DFT results

Cu₂CdGeTe₄ (I4̄2m, no. 121), Mg-on-Cu substitution, 1 out of 8 by MACE-MPA-0 (machine-learned potential) => substitution energy -1.18 eV
nickel rhodium sulfide NiRh₂S₄ (I4₁/amd, no. 141), Bi-on-Ni substitution, 1 out of 4 by r²SCAN => substitution energy 1.84 eV
barium rhodium tin arsenide BaRh₂SnAs (I4mm, no. 107), P-on-As substitution, 1 out of 5 by r²SCAN => substitution energy -0.53 eV
Nb₂VW intermetallic (P4/mmm, no. 123), Mn-on-vanadium substitution, 1 out of 8 by MACE-MPA-0 (machine-learned potential) (remark: not the ground state) => substitution energy -0.38 eV
titanium aluminum carbide Ti₃AlC (R3̄m, no. 166), Bi-on-Ti substitution, 1 out of 21 by GGA-PBEsol => substitution energy 4.98 eV
Mg₂RuGa intermetallic (P6₃/mmc, no. 194), Mn-on-Ru substitution, 1 out of 8 by AM05 (remark: doubtful: it includes the strain energy of another functional's geometry) => substitution energy 1.27 eV
SrCa₂YPt intermetallic (P2/m, no. 10), W-on-Sr substitution, 1 out of 6 by TM (remark: doubtful: it includes the strain energy of another functional's geometry) => substitution energy 4.49 eV
CaCu2O3 (Pmmn), La substituting for Ca, 1 in 8 by PET-OMAD-S (machine-learned potential) => substitution energy 0.23 eV
hafnium palladium nickel silicide Hf₂PdNiSi₄ (Pm, no. 6), Sb-on-Si substitution (site 4 of 4), 1 out of 16 by r²SCAN+SOC (remark: doubtful: it includes the strain energy of another functional's geometry) => substitution energy 0.49 eV
lutetium thallium carbide Lu₃TlC (Pm3̄m, no. 221), La-on-Lu substitution, 1 out of 24 by SG4 (remark: doubtful: it includes the strain energy of another functional's geometry) => substitution energy 0.97 eV
hafnium sulfide Hf₂S (P6₃/mmc, no. 194), Mo-on-Hf substitution, 1 out of 16 by WC (remark: doubtful: it includes the strain energy of another functional's geometry) => substitution energy 1.82 eV
TaW2 (I4/mmm), V substituting for W, 1 in 18 by GGA-PBEsol => substitution energy 0.24 eV
cadmium mercury zinc sulfide CdHg₄Zn₃S₈ (P3m1, no. 156), Mg-on-Zn substitution (site 3 of 3), 1 out of 9 by GGA-PBEsol => substitution energy -1.37 eV
lanthanum gold sulfide LaAuS₂ (Pbcm, no. 57), As-on-S substitution (5-fold site), 1 out of 16 by MACE-MPA-0 (machine-learned potential) => substitution energy 1.88 eV
Hf₃WAl₈ intermetallic (R3m, no. 160), Pb-on-Al substitution (site 2 of 4), 1 out of 32 by optB88-vdW (remark: doubtful: it includes the strain energy of another functional's geometry) => substitution energy 3.16 eV
SrHfO3 (Cmcm), Ba substituting for Sr (8-fold site), 1 in 8 by rev-vdW-DF2 (remark: doubtful: it includes the strain energy of another functional's geometry) => substitution energy 0.18 eV